B2GP-PLYP-D3(BJ)//ωB97X-D3(BJ) predicts that gaseous Co(NH2)(cod)⁺ (quartet, cation of: amido(1,5-cyclooctadiene)cobalt) (remark: the doublet is spin-contaminated, so the true gap may differ much) has a ΔE_el(quartet → doublet) of 0.41 eV.
PBE0-D3(BJ)//ωB97X-D3(BJ) predicts that gaseous Fe(CO)3(thf)⁺ (quartet, cation of: tricarbonyl(tetrahydrofuran)iron) (remark: a ground state's spin is unsure) has a ΔE_el(quartet → doublet) of 0.17 eV.
ωB97M-V//ωB97X-D3(BJ) gives gaseous CoCp(NMe3)⁺ (quartet, cation of: (cyclopentadienyl)(trimethylamine)cobalt) (remark: the doublet is spin-contaminated, so the true gap may differ much) a ΔE_el(quartet → doublet) of 0.51 eV.